First-principles data

Crystal; Symmetry; System; Functional; Remark; Result
tetragonal AgLaOSe; No. 129; -; DFT (PBEsol); -; orientationally averaged effective hole mass (harmonic average) 0.430 m_e
monoclinic ZnBe3S3Te; No. 6; -; DFT (PBEsol); -; "orientationally averaged effective hole mass (harmonic average) 0.329 m_e; median of the optical transition energies 6.053 eV"
rhombohedral Nb2Sr3O8; No. 166; -; DFT (r2SCAN); -; orientationally averaged effective hole mass (harmonic average) 2.235 m_e
monoclinic C7H8N4Te; No. 4; -; rVV10; doubtful: the cell isn't fully relaxed; orientationally averaged effective hole mass (harmonic average) 4.655 m_e
orthorhombic AuAgBa4O6; No. 63; 5 GPa; DFT (r2SCAN); -; orientationally averaged effective hole mass (harmonic average) 0.764 m_e
monoclinic Al2Se3S2; No. 8; using the In2Se3S2 cell parameters; rev-vdW-DF2; doubtful; orientationally averaged effective hole mass (harmonic average) 1.186 m_e
rhombohedral PbCaLi2Cl6; No. 146; uniaxially strained by +3% along [0001], zero transverse strain; hybrid DFT (HSE06); doubtful; orientationally averaged effective hole mass (harmonic average) 2.935 m_e
trigonal RaAs2O6; No. 162; -; LAK; -; orientationally averaged effective hole mass (harmonic average) 2.255 m_e
HP1-silicon disulfide; -; -3.6% strain applied along the [001] axis; rev-vdW-DF2; -; "orientationally averaged effective hole mass (harmonic average) 1.233 m_e; strain-induced change in total energy 4.746 meV/atom; uniaxial stress σ (positive in tension) -1.790 GPa"
PbZrF6; Cmme; -; DFT (PBEsol); doubtful; orientationally averaged effective hole mass (harmonic average) 0.888 m_e
monoclinic SrBaGeS4; No. 11; -2.4% strain applied along the [100] axis; DFT (PBEsol); -; "orientationally averaged effective hole mass (harmonic average) 0.568 m_e; strain-induced change in total energy 1.932 meV/atom; uniaxial stress σ (positive in tension) -0.849 GPa"
tetragonal HfAl2BaO6; No. 123; -; mBJ; -; orientationally averaged effective hole mass (harmonic average) 2.453 m_e